When MgCdSi2As4 (space group I-4) is calculated with PET-OMAD-S (machine-learned potential), the atomic volume is 23.5 Å^3/atom.
We ran vdW-DF3-opt2 on InAuSn (space group I4/mmm, No. 139) and found that its atomic volume is 23.3 Å^3/atom.